DFT results

[r2SCAN+U] alluaudite Na₂Fe₃(PO₄)₃: spacing between the uppermost valence band and the next one of like spin = 0.00 eV
[r2SCAN+U] Na-ordered γ-NaCo₂O₄: spacing between the uppermost valence band and the next one of like spin = 0.00 eV
[r2SCAN] K2RhF6 [P-3m1]: spacing between the uppermost valence band and the next one of like spin = 0.00 eV
[r2SCAN] Cu3GeO2(PO4)2 [P21/m]: spacing between the uppermost valence band and the next one of like spin = 0.00 eV
[r2SCAN] Cd₃NpO₆ [R3̄, #148]: spacing between the uppermost valence band and the next one of like spin = 0.46 eV, depth of the opposite-spin valence-band top below the VBM = 0.12 eV
[r2SCAN+U] Ba2MnNbO6 [C2/c]: spacing between the uppermost valence band and the next one of like spin = 0.66 eV
[r2SCAN+U] CdFeF5 [C2/c]: spacing between the uppermost valence band and the next one of like spin = 0.32 eV
[r2SCAN] Cs₄NaNp₃O₁₂ [Immm, #71]: spacing between the uppermost valence band and the next one of like spin = 0.66 eV, depth of the opposite-spin valence-band top below the VBM = 0.06 eV
[r2SCAN+U] UNb₃O₁₀ [Fddd, #70]: spacing between the uppermost valence band and the next one of like spin = 0.00 eV, depth of the opposite-spin valence-band top below the VBM = 1.45 eV
[r2SCAN] AuVS₂ [P6₃/mmc, #194]: spacing between the uppermost valence band and the next one of like spin = 0.00 eV
[r2SCAN] K2PaOsO6 [Fm-3m]: spacing between the uppermost valence band and the next one of like spin = 0.47 eV
[r2SCAN+U] Cr₄OF₁₁ [C2, #5]: spacing between the uppermost valence band and the next one of like spin = 0.25 eV, depth of the opposite-spin valence-band top below the VBM = 2.03 eV
[r2SCAN] La₄MnOSe₆ [P6₃mc, #186]: spacing between the uppermost valence band and the next one of like spin = 0.00 eV
[r2SCAN] Li₂AgGeF₈ [Cmmm, #65]: spacing between the uppermost valence band and the next one of like spin = 0.33 eV
[r2SCAN] Ag₂As₂O₇ [C2/m, #12]: spacing between the uppermost valence band and the next one of like spin = 0.00 eV
[r2SCAN+rVV10] PaSn₂Br₈ [C2/m, #12]: spacing between the uppermost valence band and the next one of like spin = 1.68 eV, depth of the opposite-spin valence-band top below the VBM = 1.68 eV